- InAg3 in I4/mmm, (100) surface plane, 8.3 Å thick: r²SCAN (remark: doubtful) average DOS within approximately ±0.2 eV of the Fermi level 0.305 states/eV per atom